Computed values

crystal & symmetry & system & theory & remark & result \\
\hline
Ge$_2$Si$_5$Sn & Amm2, orthorhombic & - & HSE & - & calculated E$_g$ 0.74 eV \\
Na2ReIBr5 & - & sheet & GGA-PBEsol & - & electron affinity χ 5.13 eV \\
Hf2TaNb2CN4 & Cm & - & SCAN & - & density of states within about 0.4 eV of the Fermi energy 0.332 states/eV per atom \\
Ge$_7$Si & R3, rhombohedral & neutral germanium vacancy defect (VGe) (site 2 of 3), 32-atom simulation cell, Si-rich chemical potentials & GGA-PBEsol & doubtful: it includes the strain energy of another functional's geometry & energy of formation 0.83 eV \\